First-principles data

| crystal | symmetry | functional | result |
|---|---|---|---|
| PdTiSi | P4/nmm, No. 129 | MS-PBEl | DOS near EF (about ±0.2 eV) 0.762 states/eV per atom |
| Cu6PbWTe8 | F-43m | GGA-PBEsol | cell volume per atom 26.7 A^3/atom |